Calculations on GeO<sub>4</sub>Zr in I4<sub>1</sub>/amd with PBEsol yield a ΔH<sub>f</sub> of -2.6 eV atom⁻¹.

Calculations on NbSn2Te6 in C2/m with SevenNet-l3i5 (machine-learned potential) (remark: doubtful: it includes the strain energy of another functional's geometry) yield a ΔH<sub>f</sub> of -0.2 eV atom⁻¹.

Calculations on F<sub>6</sub>GaMo in Fm-3m with PBEsol yield a ΔH<sub>f</sub> of -2.4 eV atom⁻¹.

Calculations on GeHg<sub>2</sub>Te<sub>4</sub> in I-4 with r2SCAN yield a ΔH<sub>f</sub> of -0.1 eV atom⁻¹.

Calculations on Au3TaTe4 in P-42m with rSCAN (remark: doubtful: it includes the strain energy of another functional's geometry) yield a ΔH<sub>f</sub> of -0.1 eV atom⁻¹.

Calculations on Ga3N2P in Cmc21 with r2SCAN yield a ΔH<sub>f</sub> of -0.5 eV atom⁻¹.

Calculations on Ni<sub>3</sub>Pb<sub>4</sub>Pt<sub>2</sub> in P3m1 with MACE-MPA-0 (machine-learned potential) yield a ΔH<sub>f</sub> of 0.0 eV atom⁻¹.

Calculations on InNb<sub>15</sub> in Pm-3m with PET-OMat-S (machine-learned potential) yield a ΔH<sub>f</sub> of 0.0 eV atom⁻¹.

Calculations on AlAs<sub>2</sub>Ga<sub>5</sub>Sb<sub>4</sub> in C2 with PBEsol yield a ΔH<sub>f</sub> of -0.2 eV atom⁻¹.

Calculations on Al<sub>4</sub>C<sub>6</sub>Zr<sub>3</sub> in R-3m with OFR2 (remark: doubtful: it includes the strain energy of another functional's geometry) yield a ΔH<sub>f</sub> of -0.6 eV atom⁻¹.

With vdW-DF, we obtain for VSn2S4Se2 in C2/m (remark: doubtful: it includes the strain energy of another functional's geometry) a ΔH<sub>f</sub> of -0.6 eV atom⁻¹.

Calculations on Ca<sub>2</sub>In<sub>3</sub>MnS<sub>8</sub> in R-3m with r2SCAN yield a ΔH<sub>f</sub> of -1.2 eV atom⁻¹.